We ran ωB97X-D3(BJ) on the vapor-phase protonolysis of V(N(CH$_3$)$_2$)4 with N$_2$H$_4$, yielding V(N(CH$_3$)$_2$)3(NH$_2$NH) + HN(CH$_3$)$_2$ and found that its ΔS$_{rxn}$ at 298 K and 1 bar is 12.0 J/(mol K) and its ΔZPVE from reactants to products is 2.5 kJ/mol.

When the gas-phase ligand exchange Ni(acac)2 + SiH(CH3)3 → NiH(acac) + Si(CH3)3(OC(CH3)(CHC(CH3)(O))) (acac: acetylacetonate) is calculated with ωB97X-D3(BJ) (remark: a ground state's spin is unsure), the ΔS$_{rxn}$ at 298 K and 1 bar is 29.5 J/(mol K) and the ΔZPVE from reactants to products is -5.7 kJ/mol.

When the gas-phase proton-transfer reaction Ga(CH$_3$)I$_2$ + HI → GaI$_3$ + CH$_4$ is calculated with ωB97X-D3(BJ), the ΔS$_{rxn}$ at 298 K and 1 bar is -30.8 J/(mol K) and the ΔZPVE from reactants to products is 10.8 kJ/mol.

We ran ωB97X-D3(BJ) on the gas-phase proton-transfer reaction Si(CH$_3$)$_4$ + CH$_3$CH$_2$OH → Si(CH$_3$)$_3$(OCH$_2$CH$_3$) + CH$_4$ and found that its ΔS$_{rxn}$ at 298 K and 1 bar is -7.6 J/(mol K) and its ΔZPVE from reactants to products is -2.7 kJ/mol.

We ran ωB97X-D3(BJ) on the gas-phase protolysis Pt(CH3)(NH2)(CO)2 + NH3 → Pt(NH2)2(CO)2 + CH4 and found that its ΔS$_{rxn}$ at 298 K and 1 bar is -19.9 J/(mol K) and its ΔZPVE from reactants to products is 0.4 kJ/mol.

We ran ωB97X-D3(BJ) on the gas-phase silylation Ni(Me-amd)2 + Si2H6 → Ni(Me-amd)(SiH3) + SiH3N(C(CH3)(NCH3))(CH3) (Me-amd: N,N'-dimethylacetamidinate) and found that its ΔS$_{rxn}$ at 298 K and 1 bar is 48.4 J/(mol K) and its ΔZPVE from reactants to products is 1.9 kJ/mol.

We ran ωB97X-D3(BJ) on the gas-phase protolysis TiClI3 + HCl → TiCl2I2 + HI and found that its ΔS$_{rxn}$ at 298 K and 1 bar is 9.1 J/(mol K) and its ΔZPVE from reactants to products is -2.0 kJ/mol.

When the gas-phase protolysis Co(acac)2 + CH3CH(CH3)OH → Co(CH3CH(CH3)O)(acac) + Hacac (Hacac: acetylacetone (enol), acac: acetylacetonate) is calculated with ωB97X-D3(BJ), the ΔS$_{rxn}$ at 298 K and 1 bar is 32.3 J/(mol K) and the ΔZPVE from reactants to products is -0.6 kJ/mol.